Simulation summary

Crystal & Space group & System & Functional & Remark & Substitution energy [eV] \\
\hline
LiRhAl2 & Fm-3m, No. 225 & substitutional Cd impurity at the Al site (Cd_Al), 1 out of 16 & DFT (PBEsol) & doubtful & 1.0 \\
Se & P3_121, No. 152 & substitutional Sb impurity (Sb_Se), doped at 1 in 27, biaxially strained by -0.8% in the (0001) plane & PET-OMat-S (machine-learned potential) & - & 0.1 \\
MoVS4 & P-6m2, No. 187 & substitutional Cl impurity at the S site (Cl_S) (next to 3 Mo), 1 out of 16 & DFT-LDA & doubtful: it includes the strain energy of another functional's geometry & 0.2 \\
B3N2P & R32, No. 155 & substitutional Si impurity at the N site (Si_N) (site 2 of 2), 1 out of 12 & PBEsol+D3 & doubtful: it includes the strain energy of another functional's geometry & 2.8 \\
Ge2Sb4SeTe7 & P1, No. 1 & substitutional Cd impurity at the Sb site (Cd_Sb) (site 3 of 4), 1 out of 8 & SevenNet-l3i5 (machine-learned potential) & doubtful: it includes the strain energy of another functional's geometry & -0.4 \\
ordered K0.4Na0.6Br & I4/mmm, No. 139 & substitutional Cs impurity at the K site (Cs_K), 1 out of 10 & PET-OMat-S (machine-learned potential) & - & 0.3 \\
CdHgSeTe & P3m1, No. 156 & substitutional In impurity at the Cd site (In_Cd), 1 out of 9 & SevenNet-0 (machine-learned potential) & - & 0.0 \\
W2Mo2S3Se5 & P3m1, No. 156 & substitutional vanadium impurity at the Mo site (site 1 of 2), 1 out of 6 & PBE+D3(BJ) & - & 0.0 \\
ordered TiSi0.875Ge0.125 & C2/m, No. 12 & substitutional Sn impurity at the Si site (Sn_Si) (site 2 of 5), 1 out of 14 & DFT (PBEsol) & - & 1.0 \\
ZrPt3Si4 & Pm, No. 6 & substitutional As impurity at the Si site (As_Si) (site 3 of 4), 1 out of 16 & PET-OMat-S (machine-learned potential) & - & 0.2 \\
MgZn5O6 & Cm, No. 8 & substitutional Li impurity at the Zn site (Li_Zn) (site 1 of 5), 1 out of 15 & DFT (PBEsol) & - & 0.6 \\
Pt2PbO4 & P-1, No. 2 & substitutional Ag impurity at the Pt site (Ag_Pt) (site 3 of 4), 1 out of 8 & PET-OMat-S (machine-learned potential) & - & 0.9 \\